Simulation summary

Task: estimate the r²SCAN with HSE06 band edges result for zirconium-site vanadium in t-zirconium(IV) oxide (remark: further charges may be stable).
Answer: (0/+1) donor level above the valence band 2.86 eV, donor ionization energy (0/+1) 2.85 eV, acceptor ionization energy (-1/0) 3.08 eV, (-1/0) acceptor level below the conduction band 2.63 eV, (-2/-1) double acceptor level above the valence band 5.01 eV and (-2/-1) double acceptor level below the conduction band 0.70 eV